Calculated properties

Formula; Symmetry; System; Method; Remark; Result
β-Si3N4(0001) surface terminated with 6.0 NH2 and 6.0 NH per nm²; -; band of the rock of NH2 bonded to Si (one mode per cell) at the reacting site before the step N-HfCl2(NH2)* + NH3 → N-HfCl(NH2)2* + HCl (earlier: HfCl4 binds at N-H and loses Cl as HCl, then NH3 replaces the grafted group's Cl with NH2, releasing HCl), simulation cell of 1.5 nm²; r²SCAN+rVV10; "such values missed their lab check in r2SCAN+rVV10; less sure, as it couples to atoms that were held"; "harmonic vibrational wavenumber ν̃ 897 cm⁻¹; harmonic frequency with H replaced by D 710 cm⁻¹"
CoSi (cobalt silicide); P2_13, No. 198; freestanding 1.86 nm (110) film, 36 atomic planes, top and bottom surfaces Si-terminated, each truncated 0.58 Å outside the adjacent Co/Si plane; r²SCAN; "not checked against measurements; magnetic here, unlike the bulk, perhaps spuriously"; "excess energy with respect to bulk at 0 K 0.148 eV per atom; (E − E_bulk)/A at 0 K (A the nominal surface area) 2.10 J/m^2"
dissociation HfI* → Hf* + I* on Hf/N-terminated HfN(100); -; -; r²SCAN+rVV10//rev-vdW-DF2; this method puts whole depositions too far uphill; energy of reaction with all species adsorbed separately 0.48 eV
thermal ALD of ScSi on Sc/Si-terminated ScSi(010) (axes c < a < b) from Sc(N(CH3)2)3, then SiH4; -; doses: 10 Pa for 2 s then 100 Pa for 10 s, with 5 s purges; a mean-field microkinetic model on RPBE//rev-vdW-DF2 (worse than guessing on published processes); "this model missed its lab check; the model has no silicide that is richer in Si; growth from the precursor alone may be false; the model has no sink for the precursor's carbon, so any that stays limits growth; saturation is unsure, as dense layers rebuild the surface; no growth of ScSi, with solid C favoured; that may be false, as this functional puts deposition too far uphill"; net GPC (Sc, 200 °C) 0.00 atoms/nm²
vacuum-separated ZrO2 (010) slab containing 6 cation planes and constructed from the nonpolar orthorhombic structure (space group Pbcn); -; indexing cell 5.0 Å × 5.6 Å × 5.2 Å, H2O uptake of 1 per 26 Å² per side; r²SCAN on r²SCAN+rVV10 geometries; "not checked against measurements; the Pbcn crystal isn't quite a minimum; it may have no barrier to the lower form; sensitive to the arrangement of H; only metastable"; absolute electrostatic potential energy difference between the vacuum regions on either side of the slab 0.01 eV
H3PO4-mediated Ta–O bond scission in the Ta2O5 model cluster TaO(OH)2-OTaO(OH)2 in water; -; no further explicit waters, etchant at 1 mol/L, a path on which the metal first binds the new group; ωB97M-V/SMD//B3LYP-D4; "this method missed its lab check; the metal has fewer neighbors than in many solids, so may react far more easily than its film; the metal may hold too few waters; ωB97M-V's barriers on metals are below measured ones; forms with a further bridge, which can be much lower, were left out"; "activation free energy at 25 °C (largest rise from the reactants or any earlier minimum) 64.8 kJ mol⁻¹; log10 of the Eyring rate constant per bond (s⁻¹) at 25 °C and 1 M etchant 1.4"
ScCp2Cl adsorbed on Al/Sc-terminated Al3Sc(111) precovered with 3.4 CH3CH(CH2)CH3 per nm²; -; A = 2.03 nm²; rev-vdW-DF2; this method missed its lab check on clean surfaces; chemisorption or physisorption energy (negative if bound) -0.52 eV
rhombohedral LaAlO3; R-3c; Ti on Al's site, net spin 0 μB at charge +1 and 1 μB at charge 0; r²SCAN; this method missed its lab check; "ε(+/0) − E_v 3.53 eV; E_c − ε(+/0) 0.86 eV"